According to B3LYP-D4/C-PCM, the second saddle point along the reaction coordinate for Si–Ge cleavage by HF2⁻ in water (SiGe modeled as a Si(OH)2F-GeH3 cluster) (3 further explicit waters, etchant at 1 mol/L, associative path; at this point: Si-Ge breaks) has an interatomic distance r(Si-Ge) for the bond to the departing group of 3.188 Å and an imaginary-mode frequency νi (magnitude) of 120 cm⁻¹. At the B3LYP-D4/C-PCM level, Si(GeH3)(OH)2-GeH3 (SiGe cluster model) + H2O at TS1 of aqueous Si-Ge bond cleavage (2 further explicit waters, in pure water, associative path; at this point: Si-O forms) shows an interatomic distance r(Si-Ge) for the bond to the departing group of 2.456 Å, an imaginary-mode frequency νi (magnitude) of 91 cm⁻¹, a silicon–oxygen separation along the forming bond of 2.238 Å and a ∠(forming bond, bond to LG) of 177 °. At the B3LYP-D4/C-PCM level, the second transition state in the aqueous cleavage of the Si-Ge bond of SiH2-Ge on an edge of a ten-atom cage cut from silicon and capped with H, as on a (100) face, with Si elsewhere (a cluster model of SiGe) by OH⁻ (3 further explicit waters, etchant at 1 mol/L, direct path with no adduct; at this point: H transfer) shows an interatomic distance r(Si-Ge) for the bond to the departing group of 4.170 Å and an imaginary-mode frequency νi (magnitude) of 1371 cm⁻¹. At the B3LYP-D4/C-PCM level, transition state 3 of the Si(OH)F2-GeH3 + OH⁻ reaction in water (Si–Ge scission pathway, cluster model of SiGe) (3 further explicit waters, etchant at 1 mol/L, associative path; at this point: H transfer) shows an interatomic distance r(Si-Ge) for the bond to the departing group of 4.136 Å and an imaginary-mode frequency νi (magnitude) of 1142 cm⁻¹.